{"compound": "Al atom adsorbed on Al-terminated D022-Al₃Nb(110)", "system": "bulk-truncated surface, most stable termination", "method": "PBEsol + transition-state theory with r2SCAN vibrations", "remark": "the same calculation in r2SCAN missed its lab check on pure metals' adatoms", "log10 D of the defect itself, not weighted by its concentration, in cm²/s at 300 °C across [-110]": -9.5, "log10 of the mass-transfer surface diffusivity δs·Ds in cm^3/s across [-110] at 100 °C, stoichiometric composition": -29.1, "log10 of the mass-transfer surface diffusivity δs·Ds in cm^3/s across [-110] at 300 °C, stoichiometric composition": -22.0, "log10 of the mass-transfer surface diffusivity δs·Ds in cm^3/s across [-110] at 400 °C, stoichiometric composition": -20.0}
{"compound": "surface Si vacancy on Si-terminated TiSi₂(111) (C54 structure)", "system": "top atoms shifted to the lowest form found in the cut's own cell, with a the shortest axis and c the longest", "method": "PBEsol + transition-state theory with r2SCAN vibrations", "remark": "the same calculation in r2SCAN missed its lab check on pure metals' adatoms; its lowest form is 2 × Si vacancy plus Si adatom; a lower path may exist; a lower form of the defect may exist; the path runs obliquely to this direction", "log10 D of the defect itself, not weighted by its concentration, in cm²/s at 300 °C across [-110]": -8.5, "log10 of the mass-transfer surface diffusivity δs·Ds in cm^3/s across [-110] at 100 °C, stoichiometric composition": -27.9, "log10 of the mass-transfer surface diffusivity δs·Ds in cm^3/s across [-110] at 300 °C, stoichiometric composition": -21.4, "log10 of the mass-transfer surface diffusivity δs·Ds in cm^3/s across [-110] at 400 °C, stoichiometric composition": -19.6}
{"compound": "NiSi", "space_group": "Pnma, orthorhombic", "system": "Si vacancy defect (VSi)", "method": "PBEsol + transition-state theory with r2SCAN vibrations", "remark": "the same calculation in r2SCAN missed its lab check on diffusion in compounds", "log10 of the defect diffusion coefficient along the c axis in cm²/s at 300 °C": -15.0}
{"compound": "TiAl₂", "space_group": "Cmmm, orthorhombic", "system": "V_Al–V_Ti complex, with lattice parameters ordered a < b", "method": "r2SCAN + transition-state theory with r2SCAN vibrations", "remark": "this method missed its lab check on diffusion in compounds; a lower path may exist; uses lower magnetic states in which it wasn't relaxed", "lg D of the migrating defect in the [010] direction (b axis), D in cm² s⁻¹, 300 °C": -15.7}
{"compound": "Al6Re", "space_group": "Cmcm", "system": "Al vacancy", "method": "PBEsol + transition-state theory with r2SCAN vibrations", "remark": "the same calculation in r2SCAN missed its lab check on diffusion in compounds", "lg D of the migrating defect in the [010] direction (b axis), D in cm² s⁻¹, 300 °C": -6.7}
{"compound": "adatom of silicon on the Si-terminated (210) facet of RuSi in the CsCl structure", "system": "bulk-truncated surface, most stable termination", "method": "r2SCAN + transition-state theory with r2SCAN vibrations", "remark": "this method missed its lab check on pure metals' adatoms; this ideal face wouldn't be stable in equilibrium", "log10 D of the defect itself, not weighted by its concentration, in cm²/s at 300 °C across [001]": -11.7}
{"compound": "Ni adatom on Ni/Si-terminated δ-Ni2Si(001)", "system": "bulk-truncated surface, most stable termination", "method": "r2SCAN + transition-state theory with r2SCAN vibrations", "remark": "this method missed its lab check on pure metals' adatoms; this ideal face wouldn't be stable in equilibrium", "log10 D of the defect itself, not weighted by its concentration, in cm²/s at 300 °C across [010]": -12.0}
{"compound": "NbSi2", "space_group": "P6222", "system": "Nb on Si's site paired with one Si vacancy", "method": "RPBE + transition-state theory with r2SCAN vibrations", "remark": "the same calculation in r2SCAN missed its lab check on diffusion in compounds; a lower path may exist", "lg D of the defect itself, ⊥ c, 300 °C, D in cm² s⁻¹": -20.7}
{"compound": "RhSi", "space_group": "Pnma, orthorhombic", "system": "Si vacancy defect (VSi)", "method": "PBEsol + transition-state theory with r2SCAN vibrations", "remark": "the same calculation in r2SCAN missed its lab check on diffusion in compounds", "lg D of the migrating defect in the [010] direction (b axis), D in cm² s⁻¹, 300 °C": -10.4}
{"compound": "the Al adatom on Al-terminated D023 Al3Zr(110)", "system": "ideal cut, lowest-energy termination", "method": "RPBE + transition-state theory with r2SCAN vibrations", "remark": "the same calculation in r2SCAN missed its lab check on pure metals' adatoms", "log10 of the defect diffusion coefficient along [-110] in cm²/s at 300 °C": -7.8, "decimal logarithm of the thickness-weighted surface mass diffusivity δD in cm³/s at 100 °C, [-110] direction, in the stoichiometric crystal": -22.9, "decimal logarithm of the thickness-weighted surface mass diffusivity δD in cm³/s at 300 °C, [-110] direction, in the stoichiometric crystal": -17.9, "decimal logarithm of the thickness-weighted surface mass diffusivity δD in cm³/s at 400 °C, [-110] direction, in the stoichiometric crystal": -16.6}
{"compound": "single ruthenium atom adsorbed on the Al/Ru-terminated (112) face of Ru₂Al₃ in the Os₂Al₃ structure", "system": "bulk-truncated surface, most stable termination", "method": "r2SCAN + transition-state theory with r2SCAN vibrations", "remark": "this method missed its lab check on pure metals' adatoms; a lower path may exist; uses lower magnetic states in which it wasn't relaxed; this ideal face wouldn't be stable in equilibrium", "log10 D of the defect itself, not weighted by its concentration, in cm²/s at 300 °C across [-110]": -17.2, "log10 of the mass-transfer surface diffusivity δs·Ds in cm^3/s across [-110] at 100 °C, stoichiometric composition": -48.1, "log10 of the mass-transfer surface diffusivity δs·Ds in cm^3/s across [-110] at 300 °C, stoichiometric composition": -34.7, "log10 of the mass-transfer surface diffusivity δs·Ds in cm^3/s across [-110] at 400 °C, stoichiometric composition": -30.9}
{"compound": "Ni-site vacancy at the Al/Ni-terminated surface of the CsCl-type NiAl(211) slab", "system": "bulk-terminated surface", "method": "RPBE + transition-state theory with r2SCAN vibrations", "remark": "the same calculation in r2SCAN missed its lab check on pure metals' adatoms", "log10 of the defect diffusion coefficient along [01-1] in cm²/s at 300 °C": -14.5, "decimal logarithm of the thickness-weighted surface mass diffusivity δD in cm³/s at 100 °C, [01-1] direction, in the stoichiometric crystal": -33.2, "decimal logarithm of the thickness-weighted surface mass diffusivity δD in cm³/s at 300 °C, [01-1] direction, in the stoichiometric crystal": -25.0, "decimal logarithm of the thickness-weighted surface mass diffusivity δD in cm³/s at 400 °C, [01-1] direction, in the stoichiometric crystal": -22.7}
{"compound": "Al₃Pt₂", "space_group": "P-3m1, trigonal", "system": "Pt interstitial (Ptᵢ)", "method": "RPBE + transition-state theory with r2SCAN vibrations", "remark": "the same calculation in r2SCAN missed its lab check on diffusion in compounds", "lg D of the defect itself, ⊥ c, 300 °C, D in cm² s⁻¹": -18.7}
{"compound": "Si adatom on Mo/Si-terminated A15 Mo3Si(100)", "system": "bulk-truncated surface, most stable termination", "method": "r2SCAN + transition-state theory with r2SCAN vibrations", "remark": "this method missed its lab check on pure metals' adatoms", "log10 of the defect diffusion coefficient in cm²/s at 300 °C along the slower of two orthogonal surface directions": -8.1, "log10 of the surface mass-transfer diffusivity δD in cm³/s at 100 °C along the slower-diffusing of two orthogonal surface axes of a stoichiometric crystal": -28.0, "log10 of the surface mass-transfer diffusivity δD in cm³/s at 300 °C along the slower-diffusing of two orthogonal surface axes of a stoichiometric crystal": -21.7, "log10 of the surface mass-transfer diffusivity δD in cm³/s at 400 °C along the slower-diffusing of two orthogonal surface axes of a stoichiometric crystal": -20.0}
{"compound": "adatom in the W/bcc-W(110) system", "system": "bulk-terminated surface", "method": "PBEsol + transition-state theory with r2SCAN vibrations", "remark": "the same calculation in r2SCAN missed its lab check", "log10 D of the defect itself, not weighted by its concentration, in cm²/s at 300 °C across [001]": -11.1, "log10 of the surface diffusivity δD_s perpendicular to [001] in cm³/s at 100 °C": -41.7, "log10 of the surface diffusivity δD_s perpendicular to [001] in cm³/s at 300 °C": -30.6, "log10 of the surface diffusivity δD_s perpendicular to [001] in cm³/s at 400 °C": -27.5}
{"compound": "CaSi₂", "space_group": "R-3m, rhombohedral", "system": "V_Ca–V_Si complex", "method": "RPBE + transition-state theory with r2SCAN vibrations", "remark": "the same calculation in r2SCAN missed its lab check on diffusion in compounds", "lg D of the defect itself, ⊥ c, 300 °C, D in cm² s⁻¹": -6.8}
{"compound": "the Hf vacancy on Al/Hf-terminated CrB-type HfAl(001)", "system": "ideal cut", "method": "r2SCAN + transition-state theory with r2SCAN vibrations", "remark": "this method missed its lab check on pure metals' adatoms; its lowest form is Al vacancy plus Al on Hf's site; uses lower magnetic states in which it wasn't relaxed; this ideal face wouldn't be stable in equilibrium", "log10 of the defect diffusion coefficient along [100] in cm²/s at 300 °C": -16.4, "decimal logarithm of the thickness-weighted surface mass diffusivity δD in cm³/s at 100 °C, [100] direction, in the stoichiometric crystal": -42.1, "decimal logarithm of the thickness-weighted surface mass diffusivity δD in cm³/s at 300 °C, [100] direction, in the stoichiometric crystal": -30.5, "decimal logarithm of the thickness-weighted surface mass diffusivity δD in cm³/s at 400 °C, [100] direction, in the stoichiometric crystal": -27.3}
{"compound": "adatom of silicon on the Si-terminated (111) facet of OsSi in the CsCl structure", "system": "bulk-truncated surface, most stable termination", "method": "RPBE + transition-state theory with r2SCAN vibrations", "remark": "the same calculation in r2SCAN missed its lab check on pure metals' adatoms; this ideal face wouldn't be stable in equilibrium", "base-10 logarithm of the defect diffusion coefficient (cm²/s) at 300 °C": -7.0}
{"compound": "Cu adatom on the (111) surface of fcc Cu", "system": "bulk-terminated surface", "method": "RPBE + transition-state theory with r2SCAN vibrations", "remark": "the same calculation in r2SCAN missed its lab check; the barrier is too low for transition-state theory", "base-10 logarithm of the defect diffusion coefficient (cm²/s) at 300 °C": -4.0, "log₁₀(δD_s / cm³ s⁻¹) at 100 °C": -20.1, "log₁₀(δD_s / cm³ s⁻¹) at 300 °C": -16.6, "log₁₀(δD_s / cm³ s⁻¹) at 400 °C": -15.6}
{"compound": "the Rh vacancy on Al/Rh-terminated CsCl-type RhAl(110)", "system": "ideal cut", "method": "RPBE + transition-state theory with r2SCAN vibrations", "remark": "the same calculation in r2SCAN missed its lab check on pure metals' adatoms", "log10 of the defect diffusion coefficient along [001] in cm²/s at 300 °C": -18.7, "decimal logarithm of the thickness-weighted surface mass diffusivity δD in cm³/s at 100 °C, [001] direction, in the stoichiometric crystal": -48.6, "decimal logarithm of the thickness-weighted surface mass diffusivity δD in cm³/s at 300 °C, [001] direction, in the stoichiometric crystal": -35.1, "decimal logarithm of the thickness-weighted surface mass diffusivity δD in cm³/s at 400 °C, [001] direction, in the stoichiometric crystal": -31.4}
{"compound": "HfSi₂", "space_group": "Cmcm, orthorhombic", "system": "substitutional Hf on the Si sublattice paired with a single Si vacancy", "method": "RPBE + transition-state theory with r2SCAN vibrations", "remark": "the same calculation in r2SCAN missed its lab check on diffusion in compounds", "lg D of the migrating defect in the [100] direction (a axis), D in cm² s⁻¹, 300 °C": -13.5}
{"compound": "Al₃Zr₄", "space_group": "P6/mmm, hexagonal", "system": "substitutional Zr on the Al sublattice paired with a single Al vacancy", "method": "RPBE + transition-state theory with r2SCAN vibrations", "remark": "the same calculation in r2SCAN missed its lab check on diffusion in compounds", "lg D of the defect itself, ⊥ c, 300 °C, D in cm² s⁻¹": -17.9}
{"compound": "LaAl₂", "space_group": "Fd-3m, cubic", "system": "La interstitial (Laᵢ)", "method": "PBEsol + transition-state theory with r2SCAN vibrations", "remark": "the same calculation in r2SCAN missed its lab check on diffusion in compounds; its lowest form is La on Al's site plus Al interstitial; a lower path may exist", "log10 Dd (Dd in cm²/s, diffusivity of the defect itself, T = 300 °C)": -13.8}
{"compound": "Al adatom on Al-terminated D513 Cu2Al3(0001)", "system": "bulk-terminated surface", "method": "PBEsol + transition-state theory with r2SCAN vibrations", "remark": "the same calculation in r2SCAN missed its lab check on pure metals' adatoms; another, rearranged cut of this plane is lower; this ideal face wouldn't be stable in equilibrium", "base-10 logarithm of the defect diffusion coefficient (cm²/s) at 300 °C": -8.6}
{"compound": "Si-site vacancy at the Ir/Si-terminated surface of the MnP-type IrSi(010) slab", "system": "bulk-terminated surface", "method": "PBEsol + transition-state theory with r2SCAN vibrations", "remark": "the same calculation in r2SCAN missed its lab check on pure metals' adatoms; the perfect crystal would probably distort at 0 K; a lower path may exist; this ideal face wouldn't be stable in equilibrium; the crystal distorts easily, so it may depend on the cell", "log10 of the defect diffusion coefficient along [100] in cm²/s at 300 °C": -13.4}
{"compound": "LiAl", "space_group": "Fd-3m", "system": "interstitial Al", "method": "r2SCAN + transition-state theory with r2SCAN vibrations", "remark": "this method missed its lab check on diffusion in compounds; its lowest form is Al on Li's site plus Li interstitial", "log10 Dd (Dd in cm²/s, diffusivity of the defect itself, T = 300 °C)": -4.1}
{"compound": "TaSi₂", "space_group": "P6₂22, hexagonal", "system": "V_Ta–V_Si complex", "method": "RPBE + transition-state theory with r2SCAN vibrations", "remark": "the same calculation in r2SCAN missed its lab check on diffusion in compounds; a lower path may exist", "lg D of the defect itself, ⊥ c, 300 °C, D in cm² s⁻¹": -26.5}
{"compound": "Al adatom on the Al/Sc-terminated (111) surface of Cu3Au-type Al₃Sc", "system": "bulk-terminated surface", "method": "r2SCAN + transition-state theory with r2SCAN vibrations", "remark": "this method missed its lab check on pure metals' adatoms", "base-10 logarithm of the defect diffusion coefficient (cm²/s) at 300 °C": -9.1, "decimal logarithm of the thickness-weighted surface mass diffusivity δD in cm³/s at 100 °C in the stoichiometric crystal": -25.6, "decimal logarithm of the thickness-weighted surface mass diffusivity δD in cm³/s at 300 °C in the stoichiometric crystal": -20.4, "decimal logarithm of the thickness-weighted surface mass diffusivity δD in cm³/s at 400 °C in the stoichiometric crystal": -18.9}
{"compound": "ZrSi₂", "space_group": "Cmcm, orthorhombic", "system": "Si interstitial (Siᵢ)", "method": "PBEsol + transition-state theory with r2SCAN vibrations", "remark": "the same calculation in r2SCAN missed its lab check on diffusion in compounds", "log10 of the defect diffusion coefficient along the c axis in cm²/s at 300 °C": -10.1}
{"compound": "Al₂Cu", "space_group": "I4/mcm, tetragonal", "system": "substitutional Cu on the Al sublattice paired with a single Al vacancy", "method": "PBEsol + transition-state theory with r2SCAN vibrations", "remark": "the same calculation in r2SCAN missed its lab check on diffusion in compounds; a lower path may exist", "log10 of the defect diffusion coefficient along the c axis in cm²/s at 300 °C": -7.5}
{"compound": "Zr₂Si", "space_group": "I4/mcm, tetragonal", "system": "substitutional Zr on the Si sublattice paired with a single Si vacancy", "method": "PBEsol + transition-state theory with r2SCAN vibrations", "remark": "the same calculation in r2SCAN missed its lab check on diffusion in compounds", "log10 of the defect diffusion coefficient along the c axis in cm²/s at 300 °C": -20.3}
{"compound": "Pt2Si", "space_group": "I4/mmm", "system": "Pt-Si divacancy", "method": "r2SCAN + transition-state theory with r2SCAN vibrations", "remark": "this method missed its lab check on diffusion in compounds; a lower path may exist", "log10 of the defect diffusion coefficient along the c axis in cm²/s at 300 °C": -13.9}